Simulation summary

An In atom (with a share of the trapped electrons; neighbours O at 2.09, 2.18, 2.26 and 2.38 Å; nearest metal In at 2.84 Å; 1.64 Å from the defect) at an O vacancy holding one H (charge -1; as H on metal; the missing O was bonded to 3 In; nearest metals In at 1.6 Å, In at 1.9 Å, In at 2.1 Å, Zn at 3.0 Å and Zn at 3.3 Å) in low-density amorphous structure of InGaZnO$_4$ at 4.75 grams per cubic centimetre was studied in r²SCAN (remark: such values missed their lab check, which had only other elements; a learned potential made the glass; it may ionize in a larger cell; metals trap two of the electrons, and in HSE06 such forms are almost never as stable as charge +1; the sign means little, as η is near 1), where its quadrupole coupling C_Q of ¹¹⁵In equals 254 MHz and its field-gradient asymmetry η equals 0.88. Within r²SCAN, an In atom (bonded to 5 O and 1 H; to 5 O without the defect; 2.13 Å from the defect) at an O vacancy holding two H (charge +2; as one H on metal and a hydroxyl; the missing O was bonded to 4 In; nearest metals In at 2.1 Å, In at 2.2 Å, In at 2.3 Å, In at 2.3 Å and In at 3.4 Å) in a-InGaZnO (In:Ga:Zn = 10:1:1) (remark: such values missed their lab check, which had only other elements; a learned potential made the glass) is found to have a quadrupole coupling C_Q of ¹¹⁵In of 255 MHz and a field-gradient asymmetry η of 0.71.